Computed values

Formula	Space group	Functional	Remark	Elastic Debye temperature θ_D [K]
Mg4K2Cs2Sb3As	I4mm, #107	HISS	-	192.2
ZnY2GeN4	I-42m	DFT (PBEsol)	-	323.6
TiTaNi5Pt	Pmm2	DFT (PBEsol)	-	368.3
gold aluminum tin selenide AuAlSnSe4	I-4, #82	DFT (r2SCAN)	-	170.1
LaAu	R-3m	PET-OMat-S (machine-learned potential)	doubtful: it relaxed to a cell whose proportions differ from the given one's by over 8%	110.1
zirconium palladium germanide ZrPdGe	P63mc, #186	PET-OMAD-S (machine-learned potential)	-	333.4
CsCl-type NpTe	-	PBEsol+D3(BJ)	-	236.3
vanadium cobalt germanide VCoGe	P63mc, #186	PET-OMat-S (machine-learned potential)	-	351.4